| Compound | Space group | Case | experiment | Functional | Remark | Result |
|---|---|---|---|---|---|---|
| Na2ZnGe2Se6 | Fmmm | In substituting for Zn, 1 in 4 | undoped Na2ZnGe2Se6 (tetragonal): band gap = 2.36 eV | HSE06 | doubtful: the cell isn't fully relaxed | calculated widest gap in the density of states around E_F 2.051 eV; calculated energy of the lowest unoccupied state relative to the highest occupied state 0.000 eV |
| Sr3Sn2O7 | Cmcm, orthorhombic | - | - | PBEsol0 | - | calculated widest gap in the density of states around E_F 5.086 eV; calculated energy of the lowest unoccupied state relative to the highest occupied state 5.086 eV |
| ZrTeHI | - | sheet | - | r²SCAN+rVV10 | - | calculated widest gap in the density of states around E_F 1.836 eV; calculated energy of the lowest unoccupied state relative to the highest occupied state 1.836 eV |
| Mn2FeC6N6 | P-31m, trigonal | neutral nitrogen-on-carbon antisite defect (N_C), 30-atom supercell | - | DD-r²SCANH | doubtful | calculated widest gap in the density of states around E_F 2.640 eV |
| ordered Mg0.875Zn0.125O | R-3m, rhombohedral | substitutional indium on the magnesium site (In_Mg) (site 2 of 4), 14.3% In substitution | - | PBE0 | doubtful | calculated widest gap in the density of states around E_F 1.639 eV; total spin moment per cell 0.125 Bohr magnetons; maximum atom-resolved spin moment 0.051 Bohr magnetons |
| Ga6AlP3As4 | Imm2, orthorhombic | neutral vacant gallium site (Va_Ga) (site 6 of 6), 28-atom supercell | - | r2SCAN | - | calculated widest gap in the density of states around E_F 1.252 eV; calculated energy of the lowest unoccupied state relative to the highest occupied state 0.000 eV |
| YScCSe | R3m | - | - | DD-r²SCANH | - | calculated widest gap in the density of states around E_F 0.812 eV; calculated energy of the lowest unoccupied state relative to the highest occupied state 0.812 eV |
| RbCl | R3m, rhombohedral | substitutional barium on the rubidium site (Ba_Rb) (site 1 of 2), 1 out of 14 | undoped RbCl (rocksalt, Fm-3m): band gap = 8.2 eV (80 K, direct, Γ15(3/2)-Γ1 interband threshold, optical absorption) | HSE06 | - | calculated widest gap in the density of states around E_F 5.647 eV; maximum atom-resolved spin moment 0.010 Bohr magnetons |
| Sr4CaS5 | I4/mmm | neutral H interstitial, 30-atom cell | - | LDA | - | calculated widest gap in the density of states around E_F 1.073 eV; calculated energy of the lowest unoccupied state relative to the highest occupied state 0.194 eV |
| Cu2HgSiS4 | Pmn21 | C substituting for S (site 3 of 3), 12.5% C | - | RS-DDH+SOC | - | calculated widest gap in the density of states around E_F 0.926 eV; calculated energy of the lowest unoccupied state relative to the highest occupied state 0.926 eV |
| CdZnSi2As4 | I-4, tetragonal | substitutional gold on the zinc site (Au_Zn), 1 out of 8 | - | PBEsol | - | calculated widest gap in the density of states around E_F 0.561 eV; calculated energy of the lowest unoccupied state relative to the highest occupied state 0.000 eV |
| Fr2TaSCl5 | I4mm, tetragonal | - | - | r2SCAN | - | calculated widest gap in the density of states around E_F 2.679 eV; calculated energy of the lowest unoccupied state relative to the highest occupied state 2.679 eV |